Simulation summary

With rev-vdW-DF2, we obtain for Al(acac)I adsorbed on Al-terminated θ-CuAl2(001) (acac: acetylacetonate) (remark: the surface itself rearranges) a shortest bond from adsorbate Al to surface Al of 2.57 angstrom, a minimum bond length from adsorbed-species oxygen to surface aluminum of 1.84 angstrom, a minimum bond length from adsorbed-species carbon to surface aluminum of 2.10 angstrom, a maximum C–C bond distance in the adsorbate of 1.52 angstrom, a longest intra-adsorbate Al-O bond length of 1.89 angstrom and a longest intra-adsorbate C-O bond length of 1.52 angstrom.
Calculations on AlH₃(N(CH₃)₃) adsorbate on the Al-terminated (100) surface of RuAl with rev-vdW-DF2 yield a shortest bond from adsorbate Al to surface Al of 2.60 angstrom, a minimum bond length from adsorbed-species aluminum to surface ruthenium of 2.62 angstrom, a minimum bond length from adsorbed-species hydrogen to surface aluminum of 1.76 angstrom, an Al-N bond length of the adsorbed species of 2.13 angstrom, a longest intra-adsorbate C-N bond length of 1.49 angstrom and a longest intra-adsorbate Al-H bond length of 1.81 angstrom.
With rev-vdW-DF2, we obtain for Al(CH3CH(CH2)CH3)2(N(CH3)2) adsorbed on Al/Sc-terminated Al3Sc(111) a shortest bond from adsorbate Al to surface Al of 2.94 angstrom, a minimum bond length from adsorbed-species aluminum to surface scandium of 3.12 angstrom, a minimum bond length from adsorbed-species nitrogen to surface scandium of 2.29 angstrom, a longest intra-adsorbate Al-C bond length of 2.03 angstrom, a r(C–C) within the adsorbate of 1.53 angstrom and an Al-N bond length of the adsorbed species of 1.97 angstrom.
Calculations on Al(N(CH3)2)2(CH3) adsorbed on Al-terminated Al3Ti(110) with rev-vdW-DF2 yield a shortest bond from adsorbate Al to surface Al of 2.88 angstrom, a minimum bond length from adsorbed-species aluminum to surface titanium of 2.95 angstrom, a minimum bond length from adsorbed-species nitrogen to surface aluminum of 2.01 angstrom, an Al-C bond length of the adsorbed species of 1.99 angstrom, an Al-N bond length of the adsorbed species of 2.04 angstrom and a C-N bond length of the adsorbed species of 1.48 angstrom.
With rev-vdW-DF2, we obtain for AlH(N(CH3)2)2 adsorbed on Al-terminated γ-TiAl(110) a shortest bond from adsorbate Al to surface Al of 2.58 angstrom, a minimum bond length from adsorbed-species aluminum to surface titanium of 2.70 angstrom, a minimum bond length from adsorbed-species nitrogen to surface aluminum of 2.08 angstrom, a minimum bond length from adsorbed-species hydrogen to surface aluminum of 1.77 angstrom, a longest intra-adsorbate Al-N bond length of 1.97 angstrom and a C-N bond length of the adsorbed species of 1.48 angstrom.